We ran evGW0@PBEsol on CsGeSbCl₆ [P312] and found that its calculated E_g^dir is 5.010 eV.